DFT results

Ga3Al2P4As (space group #8) (ε_[001] = +3%, uniaxial) was studied in DFT (LDA), where its hole mass (harmonic mean over directions) equals 0.229 m_e.
PbMgSSe (space group #25) was studied in DFT (PBEsol) (remark: doubtful), where its hole mass (harmonic mean over directions) equals 0.504 m_e.
MgAl2HfO6 (space group R32) was studied in DFT (PBE), where its hole mass (harmonic mean over directions) equals 0.803 m_e.
GeSe2 (germanium(IV) selenide) (space group #43) (ε_biax = +0.75% in the (001) plane) was studied in DFT (r2SCAN) (remark: doubtful), where its hole mass (harmonic mean over directions) equals 2.970 m_e.
BiPb2TaO6 (space group Fm-3m) was studied in DFT (PBEsol), where its hole mass (harmonic mean over directions) equals 0.318 m_e.
Within DFT (r2SCAN), BaPbZr2O6 (space group #38) (external pressure of 9 GPa) (remark: doubtful) is found to have a hole mass (harmonic mean over directions) of 1.614 m_e.
ordered Hf0.5Zr0.5O2 (space group #7) (uniaxial strain ∥ [001]: +2.25%, transverse dimensions constant) was studied in DFT (PBEsol) (remark: doubtful), where its hole mass (harmonic mean over directions) equals 2.529 m_e.
ordered Sn0.25Si0.75O2 (space group #42) (at the lattice parameters of GeSi3O8) was studied in DFT (PBEsol) (remark: doubtful), where its hole mass (harmonic mean over directions) equals 2.068 m_e.
ordered In0.2Al0.8P (space group #160) (ε_[0001] = -2%, uniaxial) was studied in DFT (PBEsol), where its hole mass (harmonic mean over directions) equals 0.367 m_e, its energy relative to the unstrained cell equals 3.685 meV/atom and its uniaxial stress, positive in tension equals -2.720 GPa.
TaNbV2O10 (space group #6) (ε_biax = -0.5% in the (100) plane) was studied in DFT (PBE) (remark: doubtful), where its hole mass (harmonic mean over directions) equals 3.907 m_e.
KLaZr2O6 (space group #121) (ε_biax = -1.2% in the (001) plane) was studied in DFT (r2SCAN), where its hole mass (harmonic mean over directions) equals 1.339 m_e, its energy relative to the unstrained cell equals 3.998 meV/atom and its mean in-plane stress, positive in tension equals -3.655 GPa.
LaYO3 (lanthanum yttriate) (space group #156) was studied in PW91+U (remark: doubtful), where its hole mass (harmonic mean over directions) equals 1.171 m_e.